Computed values

ωB97M-V/SMD//B3LYP-D4 gives the aqueous reaction with reactants H2O and Si(OH)3(SiH2OH) and products SiH2(OH)2 and SiH(OH)3 (non-ionized species at 1 mol·L⁻¹ in pure water, solvent not modeled explicitly) (remark: checked against only a few measurements) a Gibbs energy of reaction at 25 °C of -134.7 kJ/mol and an electronic energy of reaction of -118.9 kJ/mol.
ωB97M-V/C-PCM//B3LYP-D4 gives the aqueous reaction with reactants H2O and SiCl(OSiH3)3 and products HCl and Si(OH)(OSiH3)3 (non-ionized species at 1 mol·L⁻¹ in pure water, solvent not modeled explicitly) (remark: checked against only a few measurements) a Gibbs energy of reaction at 25 °C of -14.8 kJ/mol.
DLPNO-CCSD(T)/CBS//B3LYP-D4 plus ωB97M-V/SMD solvation predicts that the aqueous reaction with reactants HF and Ge(OH)(SiH3)3 and products GeF(OH)(SiH3)2 and SiH4 (non-ionized species at 1 mol·L⁻¹ in pure water, solvent not modeled explicitly) (remark: checked against only a few measurements; the continuum hydrates HF too weakly) has a Gibbs energy of reaction at 25 °C of -46.0 kJ/mol.
ωB97M-V/SMD//B3LYP-D4 gives the aqueous reaction Si(NH2)3(N(SiH3)2) + H2SO4 → Si(NH2)3(OS(O)2(OH)) + SiH3(NHSiH3) (non-ionized species at 1 mol·L⁻¹ in pure water, solvent not modeled explicitly) (remark: checked against only a few measurements) a Gibbs energy of reaction at 25 °C of -118.1 kJ/mol and an electronic energy of reaction of -116.0 kJ/mol.
DLPNO-CCSD(T)/CBS//B3LYP-D4 plus ωB97M-V/SMD solvation predicts that the aqueous reaction H3PO4 + Ge(OH)2(SiH3)2 → P(O)(OH)2(OGe(OH)2(SiH3)) + SiH4 (undissociated molecules at 1 mol/L in pure water, no explicit solvent) (remark: checked against only a few measurements) has a Gibbs energy of reaction at 25 °C of -46.5 kJ/mol.
r2SCAN-D4/SMD//B3LYP-D4 predicts that the aqueous reaction HOOCCOOH + In(OH)2(OGa(OH)2(H2O))(H2O) → Ga(OH)2(OC(O)(C(O)(OH)))(H2O) + In(OH)3(H2O) (non-ionized species at 1 mol·L⁻¹ in pure water, solvent not modeled explicitly) (remark: checked against only a few measurements) has a Gibbs energy of reaction at 25 °C of 12.6 kJ/mol.
LC-ωPBE-D3(BJ)/SMD//B3LYP-D4 gives the aqueous reaction with reactants H2O and Si(OH)(GeH3)2(SiH3) and products Si(OH)2(GeH3)2 and SiH4 (non-ionized species at 1 mol·L⁻¹ in pure water, solvent not modeled explicitly) (remark: checked against only a few measurements) a Gibbs energy of reaction at 25 °C of -87.5 kJ/mol.
PBE0-D3(BJ)/SMD//B3LYP-D4 predicts that the aqueous reaction H3PO4 + Ge(OH)3(OGeF2(OH)) → P(O)(OH)2(OGeF2(OH)) + Ge(OH)4 (undissociated molecules at 1 mol/L in pure water, no explicit solvent) (remark: checked against only a few measurements) has a Gibbs energy of reaction at 25 °C of 14.6 kJ/mol.